NaSbSe2(21-34) (space group R-3m); r2SCAN meta-GGA; specific surface energy 0.22 J/m²
Nb3MoN4 (space group P-6m2); r2SCAN meta-GGA; ρ(300 K) 24.2 micro-ohm cm
Cs2HgSiTe4 (space group C2); DD-r²SCANH with spin-orbit coupling; calculated band gap Eg 2.24 eV
In2WO4 (space group P-3m1); r²SCAN with independent particles and HSE06's gap; νd 11.4; polarization anisotropy of the absorption onset 0.05 eV; high-frequency dielectric constant ε∞ in the independent-particle approximation 4.70; theoretical maximum solar cell efficiency for a film 500 nm thick 0.9 %; α(589 nm) 0.00 per μm
CaAlSiO3N (space group Pnma); r2SCAN meta-GGA; density 4.05 g/cm3; cohesive energy 5.94 eV/atom
TlF3 (space group R-3c); G0W0@r²SCAN (with r²SCAN's spin-orbit coupling added); calculated direct bandgap Eg,dir (G0W0 with SOC) 4.47 eV; calculated Eg,dir − Eg (G0W0+SOC) 0.00 eV
MnAlBO4 (space group Pnma); r²SCAN+U; maximum local magnetic moment 4.21 μB; μ0M 0.00 T; energy by which FM order is favored over the best competing order -12 meV per magnetic atom
Bi2HgO4 (space group C2/m); r²SCAN+rVV10; density 9.88 g/cm3; decomposition energy ΔEd (compound minus competing phases) 12 meV atom⁻¹; cohesive energy 3.54 eV/atom
Cs2Cu2GeSe4 (space group Ibam); HSE06 hybrid DFT; cell volume per atom 28.1 Å³ per atom
L12 Pd3Pt (space group Pm-3m); r2SCAN meta-GGA; magnetization M 0.37 Bohr magnetons per atom
Cu7Be6(110) (space group I4/mmm); r2SCAN meta-GGA; work function Φ 5.07 eV
AlF3 (space group P6322), temperature: 300; Boltzmann equation in r²SCAN; average κL at room temperature (BTE, r2SCAN) 23.83 W/m·K; r2SCAN phonon thermal conductivity κph in the direction of poorest heat conduction at room temperature 19.7 W/m·K; lattice thermal conductivity anisotropy ratio κ_max/κ_min at room temperature (BTE, r2SCAN) 1.63; average frequency-normalised phonon linewidth at room temperature (Boltzmann transport, r2SCAN) 0.77 %; relative coherence contribution to the lattice thermal conductivity at room temperature (BTE, r2SCAN) 1.70 %; vs expt.: AlF3 (phase not stated): thermal conductivity = 0.31 W/(m K) (cross-plane, 0.194-0.544 um film on sapphire)
ZrTeSe2 (space group Pnma), carriers: both; HSE06 hybrid DFT; smallest principal electron effective mass (HSE06) 0.10 mₑ; maximum eigenvalue of the electron effective mass tensor at the HSE06 level 4.26 mₑ; assured DOS mass md* for electrons from HSE06 1.47 mₑ; Nv*K* (electrons, HSE06) 11.8; assured Nv*K* for electrons (HSE06) 11.8; minimum vertical separation between the two lowest conduction bands near the CBM (HSE06) 0.00 eV
Ag2SiS3 (space group Imm2), bands: hse06, direction: fastest, kelvin: 300, field: 100, length: 50; ensemble Monte Carlo (on r²SCAN's valleys corrected by HSE06); electron peak velocity v_peak 1.25 10⁷ cm/s; electric field to reach 90% of the maximum electron drift velocity 40 kV/cm; electron drift velocity at 100 kV/cm 1.22 10⁷ cm/s; average carrier energy for electrons under a 100 kV/cm applied field 0.173 eV; electron v_avg from x = 0 to 50 nm under an applied field of 100 kV/cm 1.44 10⁷ cm/s; μe along the field (Monte Carlo) 470 cm2/V·s
FeCo4Ni (space group P-6); r2SCAN meta-GGA; magnetization M 1.73 Bohr magnetons per atom
Sr2(NO3)(OH)3 (space group P-62m); HSE06 hybrid DFT; calculated band gap Eg 4.75 eV
Rb3Ba2W2O8(AsO4) (space group P21); r²SCAN0; calculated lowest direct bandgap 6.33 eV; density 4.64 g/cm3
Ni5AlTe2 (space group I4/mmm); r²SCAN+rVV10 (remark: the magnetic order is undecided); magnetization M 0.00 Bohr magnetons per atom
ThTeSe2 (space group Cmcm); vdW-DF-cx; cell volume per atom 26.4 Å³ per atom
AgOCN (space group P21/m); HSE06 hybrid DFT; calculated lowest direct bandgap 4.68 eV; calculated band-gap energy (incl. SOC) 4.42 eV
KMgAlAs2 (space group P2/m); HSE06 hybrid DFT; calculated lowest direct bandgap 1.70 eV; density 3.14 g/cm3; decomposition energy ΔEd (compound minus competing phases) -22 meV atom⁻¹
Zr3Si2 (space group P4/mbm), spin-orbit: if heavy; r2SCAN meta-GGA; r2SCAN square-wire resistivity ρ (w = 8 nm, T = 300 K, any SOC correction included) 44.7 micro-ohm cm
Sr3Hf2O7 (space group Cmc21); G0W0@r²SCAN (with r²SCAN's spin-orbit coupling added); calculated direct bandgap Eg,dir (G0W0 with SOC) 6.50 eV; calculated Eg,dir − Eg (G0W0+SOC) 0.00 eV
Sc2Fe3Ga4 (space group Fmmm), (001) surface; r2SCAN meta-GGA; work function Φ 4.59 eV
Li2AuSn2 (space group I41/amd); r2SCAN meta-GGA; bulk modulus 49 GPa
WMoN4 (space group P-6m2), temperature: 300, grain: 20; HSE06 hybrid DFT; κph at room temperature along the most thermally conductive direction, from the BTE at the HSE06 level 168.57 W/m·K; average isotopically pure lattice thermal conductivity at room temperature (BTE, HSE06) 198.11 W/m·K; fraction of the scattering of heat-carrying phonons arising from four-phonon (4ph) processes in an HSE06 Boltzmann transport calculation at room temperature 0.8 %; phonon MFP at 50% of cumulative κL at room temperature from the HSE06 Boltzmann transport equation 230.9 nm; lattice thermal conductivity κa at room temperature (Boltzmann transport, HSE06 hybrid functional) 168.57 W/m·K; bb component of the lattice thermal conductivity tensor at room temperature (BTE with HSE06 force constants) 168.57 W/m·K
BaPb3Fe2Nb2O12 (space group P42nm); r²SCAN+U; cell volume per atom 13.5 Å³ per atom
RuGa3 (space group P42/mnm); HSE06 hybrid DFT; calculated lowest direct bandgap 1.23 eV
CdAl3SiN5 (space group P21); r²SCAN+rVV10; G-modulus 115 GPa; Young's modulus E 291 GPa
Sc2AlSi2(100) (space group P4/mbm); DFT (PBEsol); work function Φ 4.25 eV
Mg2HgCdSe4 (space group I-42m); r²SCAN+rVV10; magnetization M 0.00 Bohr magnetons per atom
TmOsH5 (space group Cmcm); G0W0@r²SCAN (remark: 4f levels left out); minimum direct band gap Eg (G0W0 on r2SCAN) 2.57 eV; lowest direct bandgap relative to the fundamental bandgap (one-shot GW from r2SCAN) 0.07 eV